Crystal & Symmetry & Case & Theory & Remark & γ_surf [J m⁻²] \\
\hline
niobium monophosphide & I41md & (110) face, 7.0 Å film & PBE & doubtful: it includes the strain energy of another functional's geometry & 2.16 \\
SnSeS & Imma & (110) surface, 8.0 Å film & PET-MAD-S 1.6 (machine-learned potential) & - & 0.35 \\